Calculated properties

HSE06-D3(BJ)//r2SCAN+rVV10 gives the etch step (*O)3Si(OH) + HF(g) + HF(g) → (*O)2SiF(OH) + *OH + HF(g) (HF breaking the Si-O back bond, with a second HF as the proton's relay) on amorphous SiO2 with 4.1 OH per nm² (at a site where one Si atom starts bonded to O at 1.59, O at 1.61, O at 1.64, O at 1.65 Å, 1.45 nm² cell) (remark: not checked against measurements; a better way to the gas may need less; one patch of a glass that a learned potential made; one site of one small amorphous model; the surface is metastable, as it has a lower form) a desorption energy of the gaseous product of 0.31 eV.